Calculated properties

In4Al4P3As5 in Cm, neutral P-on-As antisite (site 2 of 5), 32-atom cell, from the pure elements / r²SCAN / ΔEf -0.1 eV
hexagonal Mg14NbCu in P-6m2, H_i⁰ defect, 48-atom supercell, referenced to the pure elements / PET-OMat-S (machine-learned potential) / ΔEf -0.4 eV
trigonal TaReSi in P31m, V_Si⁰ defect (9-fold site), 27-atom supercell, referenced to the pure elements / HSE06 (remark: doubtful: it includes the strain energy of another functional's geometry) / ΔEf 1.3 eV
hexagonal Zr3CuAl3Ge2 in P-62m, V_Al⁰ defect, 27-atom supercell, referenced to the pure elements / r2SCAN+SOC / ΔEf 2.0 eV